Calculated properties

- rutile titanium(IV) oxide (space group No. 136), Mg_Ti, total magnetic moment 1 μB for q = -1 and 0 μB for q = -2: HISS + one-dimensional multiphonon theory with HSE06 coupling (remark: one charge is never the lowest (negative U); depends on the cell's size; the host also self-traps holes; from an extrapolated curve; other routes probably dominate; such values missed their lab check badly, and real capture can be far faster) direct multiphonon-emission cross section for valence-band hole capture at 300 K, q = -2 4.9e-15 cm²
- α-quartz SiO2 (space group P3221), Zr on Si's site next to a vacancy of O, net spin 0 μB at charge 0 and 1 μB at charge -1: r²SCAN + one-dimensional multiphonon theory with HSE06 coupling (remark: such values missed their lab check badly, and real capture can be far faster) direct non-radiative multiphonon capture cross-section for electrons at 300 K, defect initially in charge state 0 5.2e-16 cm²
- 4H-carborundum, Mg_Si–H_i, quasi-cubic Si site, spin moment 1 μB in charge state 0 and 0 μB in charge state -1: HISS + one-dimensional multiphonon theory with HSE06 coupling (remark: from an extrapolated curve; near or past the s-wave limit, so it only shows fast capture; such values missed their lab check badly, and real capture can be far faster) direct multiphonon-emission cross section for valence-band hole capture at 300 K, q = -1 4.2e-14 cm²
- monoclinic hafnium(IV) oxide (space group No. 14), Zr_Hf–Zr_Hf, total magnetic moment 0 μB for q = 0 and 1 μB for q = -1: r²SCAN + one-dimensional multiphonon theory with HSE06 coupling (remark: one charge would lose its carrier to a band; from an extrapolated curve; such values missed their lab check badly, and real capture can be far faster) direct non-radiative multiphonon capture cross-section for electrons at 300 K, defect initially in charge state 0 8.7e-17 cm²
- α-aluminum(III) oxide (space group No. 167), Mg_Al–H_i, net spin moment: 0 μB for charge 0, 1 μB for charge -1, metastable defect configuration for charge 0: HSE06 + one-dimensional multiphonon theory (remark: one charge is never the lowest (negative U); one vibration describes it poorly; from an extrapolated curve; such values missed their lab check badly, and real capture can be far faster) direct non-radiative multiphonon capture cross-section for electrons at 300 K, defect initially in charge state 0 3e-21 cm², direct non-radiative multiphonon capture cross-section for electrons at 150 K, defect initially in charge state 0 2.8e-21 cm², direct non-radiative multiphonon capture cross-section for electrons at 450 K, defect initially in charge state 0 1.4e-20 cm², direct multiphonon rate coefficient for electron capture at T = 300 K into the defect with initial charge q = 0 5.7e-14 cm³/s, Ea of the electron capture cross section around 300 K, defect initially in charge state 0 0.05 eV
- elemental silicon (Si), Si_i, total magnetic moment 0 μB for q = +2 and 1 μB for q = +1: DD-r²SCAN + one-dimensional multiphonon theory with HSE06 coupling (remark: one charge is never the lowest (negative U); such values missed their lab check badly, and real capture can be far faster) direct multiphonon-emission cross section for valence-band hole capture at 300 K, q = +1 9.6e-18 cm²
- gallium mononitride (GaN), Ca_Ga–V_Ga, total magnetic moment 0 μB for q = 0 and 1 μB for q = -1: HSE06 + one-dimensional multiphonon theory (remark: such values missed their lab check badly, and real capture can be far faster) direct non-radiative multiphonon capture cross-section for electrons at 300 K, defect initially in charge state 0 1.9e-15 cm², direct non-radiative multiphonon capture cross-section for electrons at 150 K, defect initially in charge state 0 1.8e-15 cm², direct non-radiative multiphonon capture cross-section for electrons at 450 K, defect initially in charge state 0 2.1e-15 cm², direct multiphonon rate coefficient for electron capture at T = 300 K into the defect with initial charge q = 0 4.9e-08 cm³/s, Ea of the electron capture cross section around 300 K, defect initially in charge state 0 0.01 eV
- β-trisilicon tetranitride, B_Si–Si_N, nitrogen site having 3 silicon neighbours, mean distance 1.74 Å, excess of spin-up over spin-down worth 1 μB at charge -1 and 0 μB at charge -2, charge -1 relaxed to a metastable form: HSE06 + one-dimensional multiphonon theory (remark: one charge is never the lowest (negative U); the same atoms are lower as another defect; such values missed their lab check badly, and real capture can be far faster) direct non-radiative multiphonon capture cross-section for electrons at 300 K, defect initially in charge state -1 4e-22 cm², direct non-radiative multiphonon capture cross-section for electrons at 150 K, defect initially in charge state -1 1.9e-23 cm², direct non-radiative multiphonon capture cross-section for electrons at 450 K, defect initially in charge state -1 2.9e-21 cm², direct multiphonon rate coefficient for electron capture at T = 300 K into the defect with initial charge q = -1 5.5e-15 cm³/s, Ea of the electron capture cross section around 300 K, defect initially in charge state -1 0.12 eV
- rutile SnO2 (space group P42/mnm), interstitial O, net spin 1 μB at charge +1 and 0 μB at charge 0: DD-r²SCAN + one-dimensional multiphonon theory with HSE06 coupling (remark: the carrier changes its orbital on the way; from an extrapolated curve; other routes probably dominate; such values missed their lab check badly, and real capture can be far faster) direct multiphonon-emission cross section for valence-band hole capture at 300 K, q = 0 8.2e-19 cm²